ordered Ta0.25Nb0.75P (#1), ordering with P1 symmetry, 50% of pairs unlike | WC (remark: doubtful: it includes the strain energy of another functional's geometry) | energy relative to the Cm ordering 0.061 meV/atom